rev-vdW-DF2 predicts that interstitial nitrogen just below the Co/Si-terminated (100) surface of CoSi (most favorable subsurface site in the top 2.15 Å for the most weakly adsorbed atom at a coverage of 10.3 N atoms per nm² (8 per supercell), the rest left on the surface) (remark: metastable, as a structure with a displaced host atom lies lower) has a height of N above the clean surface's top atoms of -0.09 Å, a distance from N to the nearest Si of 1.74 Å, a distance from N to the nearest Co of 2.00 Å, a distance from N to the nearest other N of the layer of 2.71 Å and a Bader charge of N of -1.79 e. rev-vdW-DF2 gives AlH(CH$_3$)$_2$* → AlH(CH$_3$)* + CH$_3$* on Al-terminated Al$_3$Ta(110) with 17.2 preadsorbed Al atoms/nm² (cell cross-section 1.4 nm^2) (remark: this method puts whole depositions too far uphill; the surface itself rearranges) a reaction energy (each species adsorbed separately) of 0.19 eV. r2SCAN+rVV10 on rescaled rev-vdW-DF2 geometries predicts that the N/Ru(10$\bar{1}$0) adlayer (nitrogen coverage 4.3 nm⁻²) (remark: the same calculation in rev-vdW-DF2 missed its lab check on pure metals) has a mean adsorption energy per N atom (N taken from gaseous NH3 minus 3/2 H2, negative if exothermic) of 0.22 eV. HSE06 gives interstitial gold in CaF$_2$ (calcium fluoride) [Fm$\bar{3}$m] (in the lowest-lying minimum on its diffusion path) (remark: not checked against measurements) an isotropic principal value of the elastic dipole (positive if it expands the crystal) (charge +1, Fermi level at the valence band top) of 11.2 eV. HSE06 ΔSCF on r2SCAN+rVV10 geometries gives a surface O atom (bonded to Ta, and to Hf of the adsorbate; level with the adsorbate-free surface's top heavy atom) beside the adsorbed product of the step O-H* + O-Hf(NEtMe)3* → (O)2Hf(NEtMe)2* + HNEtMe (earlier: Hf(NEtMe)4 binds at O-H and loses NEtMe as HNEtMe) on a-Ta$_2$O$_5$ with OH coverage of 4.7 nm⁻² (adsorbate coverage of 0.79 per nm²) (remark: its lab check passed, but had no case like this; one small patch, and a learned potential made the glass; the surface is metastable, as it has a lower form; the product may have lower forms) a core-level O 1s binding energy (from the vacuum level of the adsorbate-free surface, calibrated to one measured line) of 534.73 eV and a core-level O 1s binding-energy shift (relative to the substrate's own line) of -0.58 eV. LDA on r2SCAN+rVV10 geometries predicts that a ferroelectric o-phase (Pca21) Hf$_{0.5}$Zr$_{0.5}$O$_2$ (001) layer between two grounded Ta-terminated TaN (111) contacts (8 cation planes thick, ordered alloy, rock-salt TaN strained to fit the film, abrupt single-domain model, polarization counted from cubic fluorite, with 1/2 H added for each outermost cation at its top interface) (remark: not checked against measurements; an electrode reconstructed; such voltages were far off in lab checks, mostly with the wrong sign) has a built-in voltage (top electron barrier minus bottom, at zero displacement field) of -0.35 V. harmonic transition-state theory on RPBE//rev-vdW-DF2 gives the reaction Mo(CH2CHCH2)Cp(CO)2* → Mo(CH2CHCH2)Cp(CO)* + CO* on Mo(321) precovered with 6.6 CO per nm² (cell cross-section 1.67 nm^2) (remark: the saddle has no imaginary mode on a rigid slab; any barrier to entering the layer is left out; the saddle is mainly another motion than the bond's breaking; may be too fast, as any rise to the separated fragments isn't counted) a log10 of the reaction probability per collision from the gas (300 °C, if the layer doesn't block it) of -3.7. RPBE//r2SCAN+rVV10 predicts that GaN (10$\bar{1}$0) surface, bare before adsorption, with 12.2 × 10¹⁴ Cl atoms/cm² adsorbed (0.99 nm^2 surface supercell) (remark: a rebuilt layer, which a real surface needn't reach) has a shift of the vacuum level from the unmodified surface (against the potential deep in the slab) of 1.78 eV. r2SCAN gives LuAlSi [Cmcm] (remark: not checked against measurements) a share of the projected density of states at the Fermi level (Si s orbitals) of 3 %, a share of the projected density of states at the Fermi level (Si p orbitals) of 26 % and a share of the projected density of states at the Fermi level (Si d orbitals) of 1 %. HISS + one-dimensional multiphonon theory with HSE06 coupling gives barium replacing hafnium adjacent to an oxygen-site vacancy in monoclinic HfO$_2$ [P2$_1$/c] (3-coordinate O site, mean O–Hf bond length 2.08 Å, spin-only moments 1 μB (charge -1) and 0 μB (charge -2)) (remark: depends on where the coupling is taken; such values missed their lab check badly, and real capture can be far faster) a direct multiphonon capture cross-section at 300 K (electron capture at charge -1) of 2.9e-19 cm². LAK on r2SCAN geometries predicts that a Zn atom (bonded to 5 O; to 4 O without the defect; 2.19 Å from the defect) at an O vacancy (charge +2; the missing O was bonded to 1 In and 2 Zn; nearest metals Zn at 2.2 Å, In at 2.2 Å, Zn at 2.2 Å, Zn at 2.5 Å and Zn at 2.8 Å) in non-crystalline In-Zn oxide of metal composition In:Zn = 1:3 (remark: such values missed their lab check; a learned potential made the glass) has a quadrupole coupling C_Q of ⁶⁷Zn of 28.5 MHz. rev-vdW-DF2 gives the reaction Co(acac)2* → Co(CH3C(O)CC(CH3)O)(acac)* + H* on Co/Si-terminated CoSi2(110) (acac: acetylacetonate) a C-H distance in the transition state (breaking bond) of 1.83 Å, a magnitude of the transition state's imaginary frequency (rigid slab) of 625 cm-1, a net Bader charge on the adsorbate in the transition state of -2.32 e and a zero-point correction to the forward barrier of -0.21 eV. RPBE//rev-vdW-DF2 predicts that the reaction Mo(N(CH3)2)2N* → Mo(N(CH3)2)2* + N* on Mo/N-terminated β-Mo2N(001) (remark: this method puts whole depositions too far uphill) has a reaction energy (each species adsorbed separately) of 0.35 eV. RPBE on r2SCAN geometries predicts that silicon diffusion via vacancies in intermetallic ScAl [Pm$\bar{3}$m] (substituting for Al, as a complex with a vacant Al site) (remark: the same calculation in r2SCAN missed its lab check; the whole cell distorts, so it may depend on the cell's size; an upper bound) has an activation energy of diffusion at a fixed vacancy concentration of 2.19 eV. r2SCAN on r2SCAN+rVV10 geometries predicts that the adsorbed product of the step ZrCl4 → ZrCl3* + Cl* on clean TiN(100) surface (adsorbate coverage of 0.86 per nm²) (remark: the product may have lower forms) has a work function with the adsorbate of 3.79 eV. RPBE//rev-vdW-DF2 predicts that the reaction C2H5* → C2H4* + H* on Mo/Si-terminated tetragonal MoSi2(110) (remark: not checked against measurements) has a reaction energy (each species adsorbed separately) of 0.22 eV. r2SCAN gives an ordinary Si–N bond near the interface between the Si$_3$N$_4$ film and the polar surfaces of Al$_{0.25}$Ga$_{0.75}$N (1.1 Å into the amorphous Si3N4 from interface 2, the N face, (000-1), of Al0.25Ga0.75N against Si3N4, total charge 0, reaction: Si-N + H2O → Si-OH + H-N) (remark: one path at one site in one model; the bonds that change differ from those named; an end point may not be fully relaxed; may include a change elsewhere in the stack; the path dips below its end; not checked against measurements) an energy of the final state relative to the neutral site alone and H2O in the gas of -0.22 eV. harmonic transition-state theory on rev-vdW-DF2 predicts that the reaction cyclo[C(O)CCCHCHCH]* → CCCHCHCHCO* on Ir(100) (remark: this method missed its lab check on barriers) has a log10 of the forward rate constant in s⁻¹ (200 °C) of 5.6, a log10 of the forward rate constant in s⁻¹ (300 °C) of 6.9, a log10 of the forward rate constant in s⁻¹ (400 °C) of 7.9 and a log10 of the backward rate constant in s⁻¹ (300 °C) of 0.6. LAK on r2SCAN geometries gives an O atom (bonded to 2 In and 1 Ga at 1.84 to 2.15 Å) in a-InGaZnO (In:Ga:Zn = 10:1:1) (quenched structure 7, no defects) (remark: such values missed their lab check; a learned potential made the glass) a quadrupole coupling C_Q of ¹⁷O of 4.66 MHz. LAK with a full core hole on r2SCAN geometries gives an O atom (neighbours Zn at 1.87 Å (which has 4 O), Zn at 1.97 Å (4 O), Zn at 2.03 Å (4 O), In at 2.23 Å (5 O); 3.72 Å from the defect) at an O vacancy (charge +2; the missing O was bonded to 1 In and 3 Zn; nearest metals Zn at 2.0 Å, Zn at 2.0 Å, In at 2.4 Å, Zn at 2.5 Å and Zn at 2.9 Å) in a-InGaZnO (In:Ga:Zn = 1:3:6) (remark: such values missed their lab check; a learned potential made the glass) a shift of the onset of the O K-edge absorption (relative to the same atom without the defect) of 0.21 eV and a shift of the centroid of the O K-edge absorption (relative to the same atom without the defect) of 0.03 eV. binary-encounter-Bethe (BEB) theory on G0W0 levels//ωB97X-D3(BJ) gives gaseous PtBr2(CO) (name: dibromo(carbonyl)platinum) (remark: not checked against measurements) a peak total electron-impact ionization cross section of 17.4 Å² and an electron energy at the peak of the ionization cross section of 70 eV. PBEsol on HSE06 geometries predicts that niobium replacing zirconium adjacent to interstitial fluorine in m-ZrO$_2$ (charge -2, spin 1, about C1 symmetry, nucleus: Zr with 7 O at 2.03 to 2.30 Å, 3.39 Å from the atom with the most spin) (remark: hardly checked against measurements for such a metal; the isotropic part lacks core polarization) has an axial ⁹¹Zr hyperfine coupling b (A∥ = a + 2b) of 0.23 MHz. HSE06 ΔSCF on r2SCAN geometries gives a Zn atom (neighbours O at 1.95, 2.02, 2.03 and 2.04 Å; nearest metal Zn at 3.08 Å; 2.2 Å from the defect) at an O vacancy (charge +2; the missing O was bonded to 2 In and 1 Zn; nearest metals Zn at 2.2 Å, In at 2.6 Å, In at 2.6 Å, Zn at 2.9 Å and In at 3.1 Å) in a-InGaZnO (In:Ga:Zn = 3:1:2) (remark: not checked against measurements; a learned potential made the glass; without the cell's charged background, about 0.2 eV higher per unit of positive charge) a core-level Zn 2p binding-energy shift (relative to its element's mean in the defect-free film) of 0.55 eV. CCSD(T)//ωB97X-D3(BJ) gives the vapor-phase ligand metathesis of PtF$_6$ with SiH(CH$_3$)$_3$ giving PtHF$_5$ and SiF(CH$_3$)$_3$ (remark: not checked against measurements; a large T1 diagnostic; a species has a lower, rearranged form; strong spin-orbit coupling is left out) a reaction enthalpy at 298 K of -244.3 kJ/mol. r2SCAN gives Ga substituting for Si near the SiO$_2$/Al$_{0.25}$Ga$_{0.75}$N interfaces on both polar faces (1.2 Å into the amorphous SiO2 from interface 2, the N face, (000-1), of Al0.25Ga0.75N against SiO2, at a site bonded to 1 N + 3 O, Fermi level at the VBM of Al0.25Ga0.75N, against α-Ga and Si) (remark: one site in one model; not checked against measurements) a formation energy (charge 0) of 4.05 eV and a formation energy (charge -1) of 4.28 eV. RPBE//rev-vdW-DF2 predicts that SiCl3OC(CH3)(CHC(CH3)(O)) adsorbed on Ni/Si-terminated NiSi(010) (axes b < a < c) (remark: the same calculation in rev-vdW-DF2 missed its lab check; a lower, chelated state may have been missed; may include a sideways shift of the top layer, which this method favours) has an adsorption energy (negative if bound) of -0.35 eV and a formation energy (against CH4(g), H2O(g), SiH4(g), HCl(g) and H2(g)) of 3.70 eV. HSE06 predicts that a gallium dangling bond back-bonded to three N atoms with an F atom added, near the interface of Si$_3$N$_4$ on GaN(1$\bar{1}$00) (0.6 Å deep in GaN, measured from interface 1) (remark: one site in one model; the passivant also bonds to other atoms; this method missed its lab check) has an isotropic N-14 hyperfine coupling of the atom with the most spin (charge state +1) of 22.0 MHz. HSE06 (relaxed in HSE06) gives amorphous InGaZnO$_4$ (quenching rate = 3 K/ps) with one O atom replaced by F (where the removed O had bonds to Ga (1.85 Å), Zn (1.97 and 2.14 Å) and In (2.21 Å)) (remark: a learned potential made the glass; not checked against measurements; one site in one model) a Fermi level, counted upwards from the conduction band minimum, at which the ion takes two electrons and parts into a neutral O vacancy and a distant ion (charge +1) of 0.69 eV. DD-PBE0 on HSE06 geometries predicts that Hf on La's site next to a vacancy of La in hexagonal La2O3 [P-3m1] (charge +1, spin 1/2, about C1 symmetry, nucleus: O with 1 O at 1.33 Å and 5 La at 2.75 to 2.95 Å, 1.33 Å from the atom with the most spin) (remark: a lower, rearranged state exists) has an isotropic ¹⁷O hyperfine coupling a of -31.4 MHz, an axial ¹⁷O hyperfine coupling b (A∥ = a + 2b) of -68.5 MHz and a net spin on the atom (in its Voronoi cell) of 0.388 electrons. binary-encounter-Bethe (BEB) theory on G0W0 levels//ωB97X-D3(BJ) predicts that gaseous PtCpMe3 (name: (cyclopentadienyl)trimethylplatinum) (remark: not checked against measurements) has a total electron-impact ionization cross section at 70 eV of 30.1 Å², a total electron-impact ionization cross section at 100 eV of 29.0 Å², a total electron-impact ionization cross section at 200 eV of 22.8 Å², a total electron-impact ionization cross section at 500 eV of 13.3 Å² and a total electron-impact ionization cross section at 1000 eV of 8.05 Å². r2SCAN+rVV10//rev-vdW-DF2 predicts that CCHCH2CCCHCHC adsorbed on Rh(211) precovered with 5.6 O per nm² (1.07 nm² cell) (remark: the same calculation in rev-vdW-DF2 missed its lab check on clean surfaces; the surface itself rearranges; the layer rearranges into a higher form than its reference, and a lower one may exist; the search may have missed a lower arrangement of the layer; the slab's lower magnetic state isn't used) has a formation energy (against CH4(g) and H2(g)) of 9.56 eV and a change in adsorption energy from the clean surface (positive if weaker) of 1.57 eV. HSE06 predicts that Na and B co-doped wurtzite ZnO (8.33% and 8.33% of cation sites, respectively) (zero pressure, one Zn$_{40}$Na$_4$B$_4$O$_{48}$ SQS) (remark: not checked against measurements) has an electromechanical coupling kt² of 9.6 %.